Simulation summary

- HfO6Ta2 (P-3m1, trigonal): MACE-MPA-0 (machine-learned potential) (remark: doubtful: it relaxed to a cell whose proportions differ from the given one's by over 8%) shear modulus (Hill average) 75.14 GPa, Young's modulus (Hill average) 207.7 GPa, elastic constant C11 388.1 GPa, elastic constant C12 218.7 GPa, elastic constant C13 270.6 GPa, elastic constant C33 342.1 GPa
- Zn2AsH (P4/mmm): PET-OMAD-S (machine-learned potential) shear modulus (Hill average) 29.76 GPa, Young's modulus (Hill average) 79.81 GPa, elastic constant C11 122.8 GPa, elastic constant C12 80.31 GPa, elastic constant C13 41.86 GPa, elastic constant C33 179.9 GPa
- Ge2Pt3SiTi3 (C222, orthorhombic): PET-MAD-S 1.6+D3(BJ) (machine-learned potential) shear modulus (Hill average) 68.73 GPa, Young's modulus (Hill average) 181.7 GPa, highest zone-centre vibration of the computed cell 356.4 cm⁻¹, energy relative to the I-4m2 order 0.112 meV/atom
- Sc3HfCu8 (R3m): PET-OMat-S (machine-learned potential) shear modulus (Hill average) 41.59 GPa, Young's modulus (Hill average) 110.6 GPa, elastic constant C11 166.5 GPa, elastic constant C12 81.89 GPa, elastic constant C13 76.80 GPa, elastic constant C33 168.8 GPa
- dhcp aluminium: EAM (force field) shear modulus (Hill average) 25.15 GPa, Young's modulus (Hill average) 67.58 GPa, energy relative to the fcc structure 16.14 meV/atom; vs measured: Al (Fm-3m): Young's modulus 70 GPa (thin rod); Al (fcc, Fm-3m): shear modulus 25 GPa (298 K)
- Al3BiSb2 (I-4m2, tetragonal): PET-OMat-S (machine-learned potential) shear modulus (Hill average) 26.38 GPa, Young's modulus (Hill average) 66.09 GPa, elastic constant C11 84.52 GPa, elastic constant C12 15.74 GPa, elastic constant C13 32.72 GPa, elastic constant C33 69.18 GPa
- AlAs6Ga5 (R3, rhombohedral): GFN1-xTB (tight binding) shear modulus (Hill average) 29.36 GPa, Young's modulus (Hill average) 74.62 GPa, elastic constant C11 97.90 GPa, elastic constant C12 37.73 GPa, elastic constant C13 25.09 GPa, elastic constant C33 116.9 GPa
- cubic perovskite caesium manganese fluoride: MACE-MPA-0 (machine-learned potential) (remark: not the ground state) shear modulus (Hill average) 30.85 GPa, Young's modulus (Hill average) 77.72 GPa, elastic constant C11 84.63 GPa, elastic constant C12 38.53 GPa, elastic constant C44 37.50 GPa, Poisson's ratio (Hill average) 0.260